DFT results

According to r²SCAN+U, Sr₂MnAlO₅ [Ima2] (at 600 K) has a frequency below which heat is carried in 100 nm grains (50%) of 116 cm-1 and a frequency below which heat is carried in 100 nm grains (90%) of 528 cm-1.

According to r²SCAN+rVV10, CrMo₂Se₂S₄ [R3m] (at 600 K) has a frequency below which heat is carried in 100 nm grains (50%) of 114 cm-1 and a frequency below which heat is carried in 100 nm grains (90%) of 172 cm-1.

According to r2SCAN meta-GGA, BaAl₂TeO₆ [C2/c] (at 600 K) has a frequency below which heat is carried in 100 nm grains (50%) of 63 cm-1 and a frequency below which heat is carried in 100 nm grains (90%) of 345 cm-1.

At the r2SCAN meta-GGA level, Na3As-type Li₃P (at 300 K) shows a frequency below which heat is carried in 100 nm grains (50%) of 117 cm-1 and a frequency below which heat is carried in 100 nm grains (90%) of 246 cm-1.

According to r2SCAN meta-GGA, Sr₆ZrO₈ [Fm-3m] (at 600 K) has a frequency below which heat is carried in 100 nm grains (50%) of 70 cm-1 and a frequency below which heat is carried in 100 nm grains (90%) of 212 cm-1.

At the r2SCAN meta-GGA level, GdYV₂O₈ [I-4m2] (at 300 K) shows a frequency below which heat is carried in 100 nm grains (50%) of 78 cm-1 and a frequency below which heat is carried in 100 nm grains (90%) of 277 cm-1.

According to r²SCAN+U, Mn2FeF6 [P42/mnm] (at 300 K) has a frequency below which heat is carried in 100 nm grains (50%) of 88 cm-1 and a frequency below which heat is carried in 100 nm grains (90%) of 199 cm-1.

At the r2SCAN meta-GGA level, CuAsSe [Pbcn] (at 300 K) shows a frequency below which heat is carried in 100 nm grains (50%) of 43 cm-1 and a frequency below which heat is carried in 100 nm grains (90%) of 105 cm-1.

At the r2SCAN meta-GGA level, Sr₂ZnReO₆ [I4/m] (at 300 K) shows a frequency below which heat is carried in 100 nm grains (50%) of 88 cm-1 and a frequency below which heat is carried in 100 nm grains (90%) of 469 cm-1.

According to r2SCAN meta-GGA, spinel Y₂ZnS₄ (at 300 K) has a frequency below which heat is carried in 100 nm grains (50%) of 59 cm-1 and a frequency below which heat is carried in 100 nm grains (90%) of 140 cm-1.

At the r2SCAN meta-GGA level, AgGaGeS₄ [I-4] (at 600 K) shows a frequency below which heat is carried in 100 nm grains (50%) of 39 cm-1 and a frequency below which heat is carried in 100 nm grains (90%) of 103 cm-1.

According to r²SCAN+rVV10, Si(SO₄)₂ [C2/m] (at 600 K) has a frequency below which heat is carried in 100 nm grains (50%) of 177 cm-1 and a frequency below which heat is carried in 100 nm grains (90%) of 385 cm-1.

According to r²SCAN+rVV10, TiSe₅ [Cmcm] (at 300 K) has a frequency below which heat is carried in 100 nm grains (50%) of 60 cm-1 and a frequency below which heat is carried in 100 nm grains (90%) of 124 cm-1.

At the r²SCAN+rVV10 level, Ca₂Bi [I4/mmm] (at 300 K) shows a frequency below which heat is carried in 100 nm grains (50%) of 56 cm-1 and a frequency below which heat is carried in 100 nm grains (90%) of 190 cm-1.

According to r²SCAN+rVV10, BaAu₂SiSe₄ [I222] (at 300 K) has a frequency below which heat is carried in 100 nm grains (50%) of 31 cm-1 and a frequency below which heat is carried in 100 nm grains (90%) of 75 cm-1.

According to r²SCAN+rVV10, ThSe2 [Pnma] (at 600 K) has a frequency below which heat is carried in 100 nm grains (50%) of 43 cm-1 and a frequency below which heat is carried in 100 nm grains (90%) of 142 cm-1.